{"formula": "AgAsF6", "sg": "P-31c", "xc": "r2SCAN+SOC", "hole-band spin splitting [meV]": 0.00, "α (VB spin splitting) [eV Å]": 0.00, "conduction-electron spin splitting [meV]": 0.00, "spin-splitting coefficient α_CB [eV Å]": 0.00}
{"formula": "MoCoP2", "sg": "Pnma, #62", "xc": "DFT-r2SCAN", "mean Bader charge on molybdenum atoms [e]": 0.92, "mean Bader charge on cobalt atoms [e]": 0.12, "mean Bader charge on phosphorus atoms [e]": -0.52}
{"formula": "Remeika phase Sm3Co4Sn13", "xc": "DFT-r2SCAN", "number of 5p electrons per tin atom in filled states": 2.6, "tin 5p band centre (filled states only, Fermi level at zero) [eV]": -3.35}
{"formula": "Ag2InGa", "sg": "R3m", "xc": "DFT-r2SCAN", "V_zz(In) [×10²¹ V/m²]": -5.96, "In-site field-gradient asymmetry parameter": 0.00, "magnitude of e²qQ/h at the In site [MHz]": 111, "highest ν_NQR(In) [MHz]": 18.6, "V_zz(Ga) [×10²¹ V/m²]": -5.94, "Ga-site field-gradient asymmetry parameter": 0.00}
{"formula": "LiSr2(CN2)Br3", "sg": "Fd-3m", "xc": "DFT-r2SCAN", "elastic stiffness C11 [GPa]": 70.7, "elastic stiffness C12 [GPa]": 25.7, "elastic stiffness C44 [GPa]": 12.4}
{"formula": "MgNiRhZn", "sg": "F-43m, #216", "xc": "DFT-r2SCAN", "Drude plasma energy ħΩ_p [eV]": 5.41, "root mean square (RMS) electron velocity on the Fermi surface [×10⁵ m/s]": 5.90, "λ × ρ_0 [×10⁻¹⁶ Ω m²]": 11.5}
{"formula": "ScNi8P2", "sg": "C2/m, #12", "xc": "DFT-r2SCAN", "imaginary part of the interband dielectric function at 0.5 eV": 104, "imaginary part of the interband dielectric function at 0.75 eV": 62, "imaginary part of the interband dielectric function at 1 eV": 45, "imaginary part of the interband dielectric function at 1.25 eV": 34, "imaginary part of the interband dielectric function at 1.5 eV": 25, "imaginary part of the interband dielectric function at 2 eV": 19}
{"formula": "TiAl2Si", "sg": "I4/mmm, #139", "xc": "DFT-r2SCAN", "λ_dip (reflectance) [nm]": 700, "reflectance at the dip [%]": 55}
{"formula": "AgUVO6", "sg": "P21/c, #14", "xc": "DFT-r2SCAN", "valence-band hole effective mass at an angle of 5° to a [m0]": 5.0, "hole mass along the b-axis [m0]": 14, "hole effective mass at 5° from the normal to the ab plane [m0]": 15}
{"formula": "CaY2", "sg": "I4/mmm", "xc": "DFT-r2SCAN", "bare conduction-electron plasma energy E_p [eV]": 2.38, "unscreened plasma energy (minimum over polarisation directions) [eV]": 1.68, "position of the lowest plasmon resonance [eV]": 10.27, "plasmonic FOM (−Re ε/Im ε) at 633 nm": 0.43, "solar absorptance at zero transmittance [%]": 41, "luminous transmittance T_lum for a 10 nm thin film [%]": 34}
{"formula": "La3MgZn", "sg": "Cmcm, #63", "xc": "DFT-r2SCAN", "shortest La–Mg distance [angstrom]": 3.31, "shortest La–Zn distance [angstrom]": 3.32}
{"formula": "NaInGaI3", "sg": "P21/m", "xc": "r2SCAN+rVV10", "magnitude of e²qQ/h at the In site [MHz]": 81.2, "highest ν_NQR(In) [MHz]": 12.8, "V_zz(Ga) [×10²¹ V/m²]": 2.84, "Ga-site field-gradient asymmetry parameter": 0.47, "magnitude of e²qQ/h at the Ga site [MHz]": 11.8, "highest ν_NQR(Ga) [MHz]": 6.09}